scalar-relativistic MP2 predicts that the isolated neutral Na–Ca diatomic system (lowest electronic state found, classical scattering, repulsive part of the potential, vs. center-of-mass energy) (remark: not checked against measurements) has a transport cross-section σ$_{tr}$ at E = 100 eV of 2.98 Å², a transport cross-section σ$_{tr}$ at E = 300 eV of 1.50 Å², a transport cross-section σ$_{tr}$ at E = 1000 eV of 0.689 Å² and a transport cross-section σ$_{tr}$ at E = 3000 eV of 0.285 Å².
scalar-relativistic MP2 gives the isolated neutral Rb–La diatomic system (lowest electronic state found, classical scattering, repulsive part of the potential, vs. center-of-mass energy) (remark: not checked against measurements) a transport cross-section σ$_{tr}$ at E = 100 eV of 5.98 Å², a transport cross-section σ$_{tr}$ at E = 300 eV of 3.59 Å², a transport cross-section σ$_{tr}$ at E = 1000 eV of 1.89 Å² and a transport cross-section σ$_{tr}$ at E = 3000 eV of 1.00 Å².
scalar-relativistic Hartree-Fock predicts that the isolated neutral V–Se diatomic system (lowest electronic state found, classical scattering, repulsive part of the potential, vs. center-of-mass energy) (remark: not checked against measurements) has a transport cross-section σ$_{tr}$ at E = 100 eV of 3.95 Å², a transport cross-section σ$_{tr}$ at E = 300 eV of 2.39 Å², a transport cross-section σ$_{tr}$ at E = 1000 eV of 1.19 Å² and a transport cross-section σ$_{tr}$ at E = 3000 eV of 0.593 Å².
scalar-relativistic PBE0 gives the isolated neutral Ga–Sb diatomic system (lowest electronic state found, classical scattering, repulsive part of the potential, vs. center-of-mass energy) (remark: not checked against measurements) a transport cross-section σ$_{tr}$ at E = 100 eV of 4.47 Å², a transport cross-section σ$_{tr}$ at E = 300 eV of 2.89 Å², a transport cross-section σ$_{tr}$ at E = 1000 eV of 1.62 Å² and a transport cross-section σ$_{tr}$ at E = 3000 eV of 0.848 Å².
scalar-relativistic ωB97M-V gives the isolated neutral Ga–Nb diatomic system (lowest electronic state found, classical scattering, repulsive part of the potential, vs. center-of-mass energy) (remark: not checked against measurements) a transport cross-section σ$_{tr}$ at E = 100 eV of 4.25 Å², a transport cross-section σ$_{tr}$ at E = 300 eV of 2.62 Å², a transport cross-section σ$_{tr}$ at E = 1000 eV of 1.43 Å² and a transport cross-section σ$_{tr}$ at E = 3000 eV of 0.769 Å².
scalar-relativistic CCSD(T) gives the isolated neutral B–Cd diatomic system (lowest electronic state found, classical scattering, repulsive part of the potential, vs. center-of-mass energy) (remark: not checked against measurements) a transport cross-section σ$_{tr}$ at E = 100 eV of 2.48 Å², a transport cross-section σ$_{tr}$ at E = 300 eV of 1.42 Å², a transport cross-section σ$_{tr}$ at E = 1000 eV of 0.658 Å² and a transport cross-section σ$_{tr}$ at E = 3000 eV of 0.281 Å².
scalar-relativistic MP2 gives the isolated neutral Kr–Sb diatomic system (lowest electronic state found, classical scattering, repulsive part of the potential, vs. center-of-mass energy) (remark: not checked against measurements) a transport cross-section σ$_{tr}$ at E = 100 eV of 5.38 Å², a transport cross-section σ$_{tr}$ at E = 300 eV of 3.28 Å², a transport cross-section σ$_{tr}$ at E = 1000 eV of 1.81 Å² and a transport cross-section σ$_{tr}$ at E = 3000 eV of 0.945 Å².
scalar-relativistic LDA gives an isolated pair of neutral Cr and Pd atoms (lowest electronic state found, classical scattering by the repulsive part of the potential, by centre-of-mass energy) (remark: not checked against measurements) a transport cross-section σ$_{tr}$ at E = 100 eV of 3.78 Å², a transport cross-section σ$_{tr}$ at E = 300 eV of 2.41 Å², a transport cross-section σ$_{tr}$ at E = 1000 eV of 1.37 Å² and a transport cross-section σ$_{tr}$ at E = 3000 eV of 0.722 Å².
scalar-relativistic MP2 predicts that the isolated neutral He–Ag diatomic system (lowest electronic state found, classical scattering, repulsive part of the potential, vs. center-of-mass energy) (remark: not checked against measurements) has a transport cross-section σ$_{tr}$ at E = 100 eV of 1.57 Å², a transport cross-section σ$_{tr}$ at E = 300 eV of 0.803 Å², a transport cross-section σ$_{tr}$ at E = 1000 eV of 0.341 Å² and a transport cross-section σ$_{tr}$ at E = 3000 eV of 0.124 Å².
scalar-relativistic LDA gives an isolated pair of neutral Cr and Hg atoms (lowest electronic state found, classical scattering by the repulsive part of the potential, by centre-of-mass energy) (remark: not checked against measurements) a transport cross-section σ$_{tr}$ at E = 100 eV of 4.60 Å², a transport cross-section σ$_{tr}$ at E = 300 eV of 2.85 Å², a transport cross-section σ$_{tr}$ at E = 1000 eV of 1.60 Å² and a transport cross-section σ$_{tr}$ at E = 3000 eV of 0.876 Å².
scalar-relativistic r2SCAN predicts that the isolated neutral Zr–Ru diatomic system (lowest electronic state found, classical scattering, repulsive part of the potential, vs. center-of-mass energy) (remark: not checked against measurements) has a transport cross-section σ$_{tr}$ at E = 100 eV of 4.36 Å², a transport cross-section σ$_{tr}$ at E = 300 eV of 2.97 Å², a transport cross-section σ$_{tr}$ at E = 1000 eV of 1.74 Å² and a transport cross-section σ$_{tr}$ at E = 3000 eV of 0.916 Å².
scalar-relativistic LDA gives the isolated neutral Zr–La diatomic system (lowest electronic state found, classical scattering, repulsive part of the potential, vs. center-of-mass energy) (remark: not checked against measurements) a transport cross-section σ$_{tr}$ at E = 100 eV of 5.42 Å², a transport cross-section σ$_{tr}$ at E = 300 eV of 3.48 Å², a transport cross-section σ$_{tr}$ at E = 1000 eV of 1.91 Å² and a transport cross-section σ$_{tr}$ at E = 3000 eV of 1.03 Å².